First-principles data

Cs2Ag3I2Br3 (C2/m) was studied in LDA, where its me* equals 0.29 m_e. Within AK13, triclinic Ga4AlNP4 (P1, No. 1) (-2.4% biaxial strain in the (001) plane, other dimensions held) (remark: doubtful) is found to have a me* of 0.45 m_e. Ag3GeF7 (R3m) (on the lattice of Ag3TiF7) was studied in r2SCAN, where its me* equals 0.47 m_e. Within SCAN+rVV10, orthorhombic Al5As3Se3 (Pmm2, No. 25) (at 1 GPa) (remark: doubtful) is found to have a me* of 0.33 m_e.